DFT results

crystal & symmetry & system & theory & DOS within ~0.4 eV of EF [states/eV per atom] & total energy per atom referenced to zero strain [meV atom⁻¹] & average in-plane stress (σxx + σyy)/2 (tensile > 0) [GPa] \\
\hline
Ca₃LaFe₄C₄ & I4mm, tetragonal & -0.5% biaxial strain in the (100) plane & HISS & 0.316 & 0.524 & -1.054 \\